Simulation summary

[transition-state theory on HSE06-D3(BJ)//r2SCAN+rVV10] amorphous SiO2 surface with an OH density of 4.1 nm⁻², tris(acetylacetonato)ruthenium adsorbed on a full inhibitor layer of acetic acid (bound by AcOH + OH* → C2H3O2* + H2O; 3.4 per nm²), A = 1.45 nm² per cell (remark: not checked against measurements; crowded by its periodic images; one patch of a glass that a learned potential made; the slab has a lower form; with estimated vibrations): Ea(molecular desorption, 250 °C) in the Arrhenius rate law = 1.15 eV, log10 of the rate coefficient for molecular desorption in s⁻¹ at 150 °C = 5.6, log10 of the rate coefficient for molecular desorption in s⁻¹ at 250 °C = 8.2, log10 of the rate coefficient for molecular desorption in s⁻¹ at 350 °C = 10.0